| Compound | Space group | System | Method | Remark | Top optical phonon [cm⁻¹] |
|---|---|---|---|---|---|
| Ba2P | Pnnm | - | HSE12s | without LO-TO splitting | 192 |
| KAsF4 | C2 | +1.5% biaxial strain in the (001) plane | PBEsol | without LO-TO splitting | 590 |
| MgLuNO | Pmc21 | on the lattice of MgLaNO | PBEsol | without LO-TO splitting | 488 |
| Pt3Al | Pm-3m, No. 221 | -2.25% uniaxial strain along [111] | MACE-MPA-0 (machine-learned potential) | without LO-TO splitting | 208 |
| YAgZnAl2 | I4mm, No. 107 | on the lattice of YCuZnAl2 | PBEsol | without LO-TO splitting | 342 |
| La2Ir3Ge | R-3m, No. 166 | - | vdW-DF2 | without LO-TO splitting | 175 |
| PtZn2Si | P63/mmc, No. 194 | - | PBEsol | without LO-TO splitting | 338 |
| ordered In0.6Al0.4P0.2Sb0.8 | R3m, No. 160 | +3% biaxial strain in the (0001) plane | PET-OMat-S (machine-learned potential) | without LO-TO splitting | 399 |
| B11 TiAg | - | +2.4% uniaxial strain along [110], other dimensions held | MACE-MPA-0 (machine-learned potential) | without LO-TO splitting | 273 |
| GdOH | P4/nmm | - | r2SCAN | without LO-TO splitting | 1224 |
| SrZnSi | P63/mmc | on the lattice of BaZnSi | HSE06 | without LO-TO splitting | 251 |
| Sc2YGaN4 | R3m, No. 160 | on the lattice of Sc2InGaN4 | PBEsol | without LO-TO splitting | 657 |